Compound, Space group, Functional, Result
Fe3Nb2Zn, R-3m, r2SCAN, electric field gradient (EFG) V_zz at zinc nuclei -2.16 ×10²¹ V/m²; EFG asymmetry (Zn) 0.00; absolute value of eQV_zz/h at the zinc nucleus 6.37 MHz; highest pure quadrupole resonance frequency of zinc 1.91 MHz
La2Y3Au4, P21/c, r2SCAN, electric field gradient (EFG) V_zz at lanthanum nuclei 7.65 ×10²¹ V/m²; EFG asymmetry (La) 0.59; absolute value of eQV_zz/h at the lanthanum nucleus 38.1 MHz; highest pure quadrupole resonance frequency of lanthanum 7.86 MHz
Pd3Pt3Y2, Pmmm, r2SCAN, electric field gradient (EFG) V_zz at yttrium nuclei -1.42 ×10²¹ V/m²; EFG asymmetry (Y) 0.91
KO4RuTl, P-1, r2SCAN+rVV10, electric field gradient (EFG) V_zz at ruthenium nuclei -11.0 ×10²¹ V/m²; EFG asymmetry (Ru) 0.32; absolute value of eQV_zz/h at the ruthenium nucleus 123 MHz; highest pure quadrupole resonance frequency of ruthenium 36.1 MHz
Fr2As2P, Fmmm, r2SCAN+rVV10, electric field gradient (EFG) V_zz at arsenic nuclei -19.1 ×10²¹ V/m²; EFG asymmetry (As) 0.67; absolute value of eQV_zz/h at the arsenic nucleus 143 MHz; highest pure quadrupole resonance frequency of arsenic 76.9 MHz; electric field gradient (EFG) V_zz at phosphorus nuclei -6.82 ×10²¹ V/m²; EFG asymmetry (P) 0.88
NiO4P, C2, r2SCAN+U, electric field gradient (EFG) V_zz at nickel nuclei 6.25 ×10²¹ V/m²; EFG asymmetry (Ni) 0.81; absolute value of eQV_zz/h at the nickel nucleus 24.5 MHz; highest pure quadrupole resonance frequency of nickel 13.5 MHz; electric field gradient (EFG) V_zz at phosphorus nuclei 0.80 ×10²¹ V/m²; EFG asymmetry (P) 0.89
CaIn2S4, P4122, r2SCAN, electric field gradient (EFG) V_zz at calcium nuclei -0.54 ×10²¹ V/m²; EFG asymmetry (Ca) 0.91; absolute value of eQV_zz/h at the calcium nucleus 0.534 MHz; highest pure quadrupole resonance frequency of calcium 0.104 MHz
Ag2AsBiRb4, Amm2, r2SCAN+rVV10, electric field gradient (EFG) V_zz at arsenic nuclei -6.49 ×10²¹ V/m²; EFG asymmetry (As) 0.95; absolute value of eQV_zz/h at the arsenic nucleus 48.8 MHz; highest pure quadrupole resonance frequency of arsenic 27.8 MHz
MnSi3V4, I4/mcm, r2SCAN, electric field gradient (EFG) V_zz at vanadium nuclei -2.84 ×10²¹ V/m²; EFG asymmetry (V) 0.14; absolute value of eQV_zz/h at the vanadium nucleus 3.58 MHz; highest pure quadrupole resonance frequency of vanadium 0.765 MHz; electric field gradient (EFG) V_zz at manganese nuclei -4.49 ×10²¹ V/m²; EFG asymmetry (Mn) 0.73
AgOSbSe, P4/nmm, r2SCAN, electric field gradient (EFG) V_zz at oxygen nuclei -1.90 ×10²¹ V/m²; EFG asymmetry (O) 0.00; absolute value of eQV_zz/h at the oxygen nucleus 1.18 MHz; highest pure quadrupole resonance frequency of oxygen 0.353 MHz; electric field gradient (EFG) V_zz at selenium nuclei 12.1 ×10²¹ V/m²; EFG asymmetry (Se) 0.00
CuRbS, Pnma, r2SCAN+rVV10, electric field gradient (EFG) V_zz at rubidium nuclei -3.34 ×10²¹ V/m²; EFG asymmetry (Rb) 0.04; absolute value of eQV_zz/h at the rubidium nucleus 10.8 MHz; highest pure quadrupole resonance frequency of rubidium 5.40 MHz; electric field gradient (EFG) V_zz at copper nuclei -9.48 ×10²¹ V/m²; EFG asymmetry (Cu) 0.04
C4H6Cl2CuN2O2, Pc, r2SCAN+rVV10, electric field gradient (EFG) V_zz at copper nuclei -9.41 ×10²¹ V/m²; EFG asymmetry (Cu) 0.24; absolute value of eQV_zz/h at the copper nucleus 50.1 MHz; highest pure quadrupole resonance frequency of copper 25.3 MHz
monoclinic HO2Yb, -, r2SCAN, electric field gradient (EFG) V_zz at hydrogen nuclei 4.47 ×10²¹ V/m²; EFG asymmetry (H) 0.00; absolute value of eQV_zz/h at the hydrogen nucleus 0.309 MHz; highest pure quadrupole resonance frequency of hydrogen 0.232 MHz
KU2(PO4)3, R-3c, r2SCAN+U, electric field gradient (EFG) V_zz at potassium nuclei -2.25 ×10²¹ V/m²; EFG asymmetry (K) 0.12; absolute value of eQV_zz/h at the potassium nucleus 3.28 MHz; highest pure quadrupole resonance frequency of potassium 1.65 MHz; electric field gradient (EFG) V_zz at phosphorus nuclei -0.35 ×10²¹ V/m²; EFG asymmetry (P) 0.88
Al6BaCo2Ga3, P6/mmm, r2SCAN, electric field gradient (EFG) V_zz at barium nuclei -1.05 ×10²¹ V/m²; EFG asymmetry (Ba) 0.00; absolute value of eQV_zz/h at the barium nucleus 5.99 MHz; highest pure quadrupole resonance frequency of barium 2.99 MHz; electric field gradient (EFG) V_zz at cobalt nuclei -2.67 ×10²¹ V/m²; EFG asymmetry (Co) 0.00
Ba2ZnAl7, P-4m2, r2SCAN, electric field gradient (EFG) V_zz at barium nuclei 2.94 ×10²¹ V/m²; EFG asymmetry (Ba) 0.50; absolute value of eQV_zz/h at the barium nucleus 16.8 MHz; highest pure quadrupole resonance frequency of barium 8.73 MHz; electric field gradient (EFG) V_zz at zinc nuclei -3.87 ×10²¹ V/m²; EFG asymmetry (Zn) 0.00
Cl12NaPu5, C2/m, r2SCAN+rVV10, electric field gradient (EFG) V_zz at sodium nuclei 0.73 ×10²¹ V/m²; EFG asymmetry (Na) 0.05; absolute value of eQV_zz/h at the sodium nucleus 1.82 MHz; highest pure quadrupole resonance frequency of sodium 0.912 MHz
GeLi2MnO4, Pmn2_1, r2SCAN+U, electric field gradient (EFG) V_zz at lithium nuclei -0.022 ×10²¹ V/m²; EFG asymmetry (Li) 0.54; absolute value of eQV_zz/h at the lithium nucleus 0.022 MHz; highest pure quadrupole resonance frequency of lithium 0.011 MHz; electric field gradient (EFG) V_zz at manganese nuclei -3.25 ×10²¹ V/m²; EFG asymmetry (Mn) 0.44
C6H13HgNO2Se, P2_1, r2SCAN+rVV10, electric field gradient (EFG) V_zz at nitrogen nuclei 3.79 ×10²¹ V/m²; EFG asymmetry (N) 0.85; absolute value of eQV_zz/h at the nitrogen nucleus 1.87 MHz; highest pure quadrupole resonance frequency of nitrogen 1.80 MHz; electric field gradient (EFG) V_zz at selenium nuclei -60.4 ×10²¹ V/m²; EFG asymmetry (Se) 0.47
HfN4Ta2, Cmcm, r2SCAN, electric field gradient (EFG) V_zz at hafnium nuclei -41.5 ×10²¹ V/m²; EFG asymmetry (Hf) 0.95; absolute value of eQV_zz/h at the hafnium nucleus 3379 MHz; highest pure quadrupole resonance frequency of hafnium 654 MHz; electric field gradient (EFG) V_zz at tantalum nuclei -2.98 ×10²¹ V/m²; EFG asymmetry (Ta) 0.04
Ge2PdRuSr, I-4m2, r2SCAN, electric field gradient (EFG) V_zz at strontium nuclei -4.53 ×10²¹ V/m²; EFG asymmetry (Sr) 0.00; absolute value of eQV_zz/h at the strontium nucleus 33.4 MHz; highest pure quadrupole resonance frequency of strontium 5.57 MHz; electric field gradient (EFG) V_zz at ruthenium nuclei -3.12 ×10²¹ V/m²; EFG asymmetry (Ru) 0.00
B2Ca2PdPt6Sr, R-3m, r2SCAN, electric field gradient (EFG) V_zz at strontium nuclei 9.90 ×10²¹ V/m²; EFG asymmetry (Sr) 0.00; absolute value of eQV_zz/h at the strontium nucleus 73.0 MHz; highest pure quadrupole resonance frequency of strontium 12.2 MHz; electric field gradient (EFG) V_zz at calcium nuclei -0.30 ×10²¹ V/m²; EFG asymmetry (Ca) 0.00
Ge4Ir3RuY2, P-4m2, r2SCAN, electric field gradient (EFG) V_zz at yttrium nuclei 1.50 ×10²¹ V/m²; EFG asymmetry (Y) 0.04; electric field gradient (EFG) V_zz at ruthenium nuclei 6.28 ×10²¹ V/m²; EFG asymmetry (Ru) 0.00; absolute value of eQV_zz/h at the ruthenium nucleus 69.9 MHz; highest pure quadrupole resonance frequency of ruthenium 21.0 MHz
C13H5ClO9Ru3, P-1, r2SCAN+rVV10, electric field gradient (EFG) V_zz at chlorine nuclei -15.2 ×10²¹ V/m²; EFG asymmetry (Cl) 0.49; absolute value of eQV_zz/h at the chlorine nucleus 30.1 MHz; highest pure quadrupole resonance frequency of chlorine 15.6 MHz